Simulation summary

Q: What does r2SCAN shifted to the HSE06 gap give for MnNa2SSe2 (No. 12)?
A: The long-wavelength index of refraction is 3.30, the clamped-ion dielectric permittivity ε(∞) is 10.9, the real part of the complex refractive index at 589 nm is 2.96, the birefringence Δn at long wavelengths is 0.676, the optical anisotropy Δn (589 nm) is 0.591 and the energy at which direct absorption first reaches 1 per micrometre is 1.12 eV.

Task: estimate the r2SCAN + SOC result for ZnCN3H6I3 (No. 1).
Answer: VB spin splitting 0.00 meV, spin-splitting parameter α of the valence band 0.07 eV Å, spin splitting of the conduction band 10 meV and conduction-band spin-splitting constant α 0.31 eV Å

Q: What does r²SCAN give for Ir2MnNa2S6 (No. 12)?
A: The computed bandgap is 0.58 eV.

Q: What does r²SCAN give for SrCuAl3 (I4mm)?
A: The absorption cross section per unit volume of a small sphere in water from 400 to 700 nm is 15 μm²/μm³ and the absorption cross section per unit volume of a small sphere in water from 700 to 1350 nm is 6.9 μm²/μm³.